Ba1 O17 Si5 Y4 (0 1 0) (P2_1/m); DFT-r2SCAN; γ_surf: 1.18 J m⁻²
Gd6 O12 Te1 (R-3); DFT-r2SCAN; bulk modulus B: 148 GPa
Ba3 Ga4 O9 (P-1); r²SCAN0 (remark: without LO-TO splitting); highest phonon wavenumber at q = 0 (without LO–TO splitting): 789 cm-1
Dy1 In1 Ni1 (P-62m); DFT-r2SCAN; volume: 19.8 Å^3/atom